According to GLLB-SC, Mg2CdHgTe4 [I-4] has a CBM effective mass of 0.16 mₑ.